At the HSE level, a germanium vacancy close to the Ge(001)/Al₂O₃ interface (0.6 Å into the Ge from interface 1, the upper (001) face of Ge against Al2O3, at a site bonded to 2 Ge + 2 O) (remark: one site in one model; one charge is only metastable; the defect moves or rebonds away from this site; includes a wider rearrangement of the stack; its rebonding leaves an atom further out short of a bond; not converged with the cell's size; this method missed its lab check) shows an energy of the -2/-3 charge transition level above the valence-band maximum of germanium of 0.83 eV, a (-2/-3) charge transition level below the CBM of Ge of -0.17 eV, an ε(-2/-3) − E_VBM, a-Al₂O₃ of 3.11 eV and an E_CBM(a-Al₂O₃) − ε(-2/-3) of 2.33 eV.